Simulation summary

## monoclinic Nb1 O6 Sc1 Sr2 (C2/m, #12), [001], [010] shear strain component = +1.2%
DFT-PBEsol results
static relative permittivity: 44

## MgTaN2 (I41/amd)
DFT-HSE06 results
calculated VBM–CBM gap: 0.0 eV

## triclinic Ag2 Ga1 S1 Se3 Tl1 (P1, #1)
r2SCAN+D3(BJ)-ATM+SOC results
mean atomic volume: 26 Å³ per atom

## MoNb6Pd (I4/mmm)
DFT-HSE06 results
bulk modulus K: 203 GPa

## rhombohedral ordered Ti₀.₂Hf₀.₈ (R3̄m, #166)
TASK results
density of states N(E) averaged over approximately EF ± 0.2 eV: 0.907 states/eV per atom
spin polarization near EF: -16.50 %
largest atomic spin magnetic moment: 1.555 Bohr magnetons

## triclinic As2 Ta1 (P1̄, #2)
DFT-r2SCAN results
modulus of rigidity (Hill average): 104.6 GPa
Hill-averaged Young's modulus: 252.7 GPa
Poisson's ratio (Hill): 0.208
aggregate compressional wave velocity VP: 5.292 km s⁻¹
transverse elastic wave velocity in the polycrystal: 3.215 km s⁻¹
Debye temperature from elastic wave velocities: 402.9 K

## hexagonal Cu1 La1 O2 (P6₃/mmc, #194)
AM05 results
wavenumber of the lowest-lying optical phonon at the Brillouin zone centre (negative if imaginary): 30.75 cm^-1

## rhombohedral Au1 P1 Sr2 (R3m, #160)
DFT-PBEsol results
remark: doubtful
hole effective mass (harmonic mean over directions): 1.592 m_e